First-principles data

Calculations on Al on C's site in 3C-SiC (F-43m) (charge +3, 2 unpaired electrons, Al relaxed off the site, like an interstitial beside a vacancy, no free-carrier scattering, 1e20 defects/cm³) with HSE06 (partly with r2SCAN force constants) + T-matrix and Boltzmann transport (remark: the same calculation in r2SCAN missed its lab check on dopants that give free carriers; the defect's scattering is probably a little low; leaves out scattering by the defect's spin or reorientation; may not be converged in the phonon mesh; from a small supercell, whose images affect the defect strongly) yield a phonon thermal conductivity at 200 K of 241 W/(m·K), a phonon thermal conductivity at 400 K of 144 W/(m·K) and a phonon thermal conductivity at 600 K of 107 W/(m·K).